With DFT (r2SCAN), we obtain for Cu1 O2 Pt1 (space group Pmmm, no. 47) a largest atomic moment of 0.41 μB, a magnetisation of 0.00 T, a size of the spin polarisation at Fermi level of 0.0 % and a lead of parallel spins over the best other order of -14 meV per magnetic atom.
With DFT (r2SCAN), we obtain for N2 Pr1 (space group I4/mmm, no. 139) (remark: 4f moments left out) a largest atomic moment of 0.14 μB, a magnetisation of 0.16 T, a size of the spin polarisation at Fermi level of 15 % and a lead of parallel spins over the best other order of 4 meV per magnetic atom.
With r2SCAN+U, we obtain for Fe1 In1 Li2 O4 (space group Pm, no. 6) a largest atomic moment of 3.78 μB, a magnetisation of 0.00 T and a lead of parallel spins over the best other order of -115 meV per magnetic atom.
Calculations on Ag1 C2 I1 Sc4 (space group R-3m, no. 166) with r2SCAN+rVV10 yield a largest atomic moment of 0.11 μB, a magnetisation of 0.07 T and a size of the spin polarisation at Fermi level of 9 %.
With DFT (r2SCAN), we obtain for Hf2 In4 Ti1 (space group P4/mbm, no. 127) a largest atomic moment of 1.02 μB, a magnetisation of 0.00 T, a size of the spin polarisation at Fermi level of 0.0 % and a lead of parallel spins over the best other order of -24 meV per magnetic atom.
With DFT (r2SCAN), we obtain for Be3 Cu1 Sc1 Ti1 (space group R3m, no. 160) a largest atomic moment of 0.81 μB, a magnetisation of 0.00 T, a size of the spin polarisation at Fermi level of 0.0 % and a lead of parallel spins over the best other order of -18 meV per magnetic atom.
With r2SCAN+U, we obtain for LaNiO3 (space group R-3c) a largest atomic moment of 1.19 μB, a magnetisation of 0.20 T, a size of the spin polarisation at Fermi level of 100 % and a lead of parallel spins over the best other order of 36 meV per magnetic atom.
With hybrid DFT (HSE06), we obtain for Au1 Cr1 S4 (space group P2/m, no. 10) a largest atomic moment of 2.83 μB, a magnetisation of 0.00 T and a lead of parallel spins over the best other order of -13 meV per magnetic atom.
With DFT (r2SCAN), we obtain for Cr2 Se4 Ti1 (space group C2/m, no. 12) a largest atomic moment of 3.16 μB, a magnetisation of 0.66 T, a size of the spin polarisation at Fermi level of 100 % and a lead of parallel spins over the best other order of 26 meV per magnetic atom.
With DFT (r2SCAN), we obtain for Ni2In-type MnNiGa a largest atomic moment of 3.76 μB, a magnetisation of 1.19 T, a size of the spin polarisation at Fermi level of 3 % and a lead of parallel spins over the best other order of 77 meV per magnetic atom.
With DFT (r2SCAN), we obtain for Ca3 N3 Ni2 (space group I4/mmm, no. 139) a largest atomic moment of 0.79 μB, a magnetisation of 0.00 T, a size of the spin polarisation at Fermi level of 0.0 % and a lead of parallel spins over the best other order of -27 meV per magnetic atom.
With DFT (r2SCAN), we obtain for Fe1 K1 S1 Se1 (space group C2, no. 5) a largest atomic moment of 3.27 μB, a magnetisation of 0.00 T and a lead of parallel spins over the best other order of -540 meV per magnetic atom.